At the r2SCAN meta-GGA level, Hf2ZrNbO in P4/mmm shows a DOS(E_F) of 0.52 per eV per atom.
According to r2SCAN meta-GGA, V4Si2C in No. 55 has an elastic stiffness C11 of 410 GPa, an elastic stiffness C12 of 134 GPa, an elastic stiffness C13 of 151 GPa, an elastic stiffness C22 of 376 GPa, an elastic stiffness C23 of 121 GPa and an elastic stiffness C33 of 290 GPa.